DFT results

Compound  Space group  Functional  Formation energy [eV per atom]  lab value
NaBa2Ta3O10  I-4m2  r2SCAN+rVV10  -3.19  -
Cs3KSn4  Cmcm  r2SCAN  -0.35  -
Zr2AlC MAX phase  P63/mmc  r2SCAN  -0.74  -
Ti3Ta2N6  C2/m  r2SCAN  -1.59  -
SrRu2C2  I4/mmm  PBE  0.12  -
dolomite-type BaTi(BO3)2  R-3  HSE06  -2.94  -
EuMgGa  Pnma  PBE  -0.38  -
Li2MgZnSb2  P-4m2  r2SCAN  -0.56  -
Cu9Hg2S7  C2  r2SCAN  -0.21  -
CaIBr  P2_1/c  PBE  -1.86  -
HF  Cmcm  r2SCAN+rVV10  -1.63  -
Chevrel phase InMo6S8  -  r2SCAN  -0.77  -
PdSb2  I4/mmm  r2SCAN  -0.14  -
Ti6N  C2/m  r2SCAN  -0.55  -
MgV(OH)6  R3  r2SCAN+U+rVV10  -1.65  -
CsVTe2  C2/c  r2SCAN+rVV10  -0.82  -
RbLa2I5  I4/mcm  HSE06+D3  -1.63  -
Lu3CuSiS7  R3  r2SCANh  -1.63  -
Os2ZrAl  Fm-3m  r2SCAN  -0.49  -
ScInN2  Pmn2_1  r2SCAN  -1.00  -
CsCdGaS3  P2221  r2SCAN  -0.92  -
Li4I3Br  I-42m  r2SCAN+rVV10  -1.45  -
BaSbO2(OH)3  C2/m  r2SCAN+rVV10  -1.76  -
BaThCl6  P4_2/m  r2SCAN+rVV10  -2.67  -
NaSn2P2  R-3m  r2SCAN+rVV10  -0.30  -
Li3TiCl6  Pmma  r2SCAN  -2.00  -
BaF2  P6_3mc  PBE  -3.80  BaF2 (Fm-3m): formation enthalpy = -286.9 kcal/mol (single crystal, 298 K)
W2IrB6  Cmcm  PBE  -0.33  -
Re4Os5Pd  Amm2  r2SCAN  -0.04  -
CrHf2O6  P4_2/mnm  PBE  -2.83  -
TiCrBN  Cmcm  r2SCAN  -1.22  -
K2Se2  P-62m  HSEsol  -1.05  -